Computed values

With TASK, we obtain for interstitial H near the interface of HfO2 on In-terminated InAs(001) (7.1 Å into the InAs from interface 2, the lower cation-terminated (001) face of InAs against HfO2, bonded to 1 As at charge +1, bonded to 1 In at charge -1) (remark: one site in one model; shallow levels aren't counted; its depth differs with its charge) a charge state stable throughout the band gap of InAs of 1 e.